Calculated properties

MnP-type FeAs; r2SCAN meta-GGA; calculated density 7.75 g/cm^3; signed distance to the hull of all other phases (positive above) 0 meV/atom; cohesion energy 3.87 eV/atom; electronic density of states at the Fermi level N(E$_{F}$) 0.07 per eV per atom; vs expt.: density = 7.85 g/cm³ (300 K)
Ni$_{2}$Pt$_{2}$Cd in I4/mmm; r2SCAN meta-GGA; calculated density 14.58 g/cm^3; signed distance to the hull of all other phases (positive above) 60 meV/atom; cohesion energy 4.51 eV/atom; electronic density of states at the Fermi level N(E$_{F}$) 0.52 per eV per atom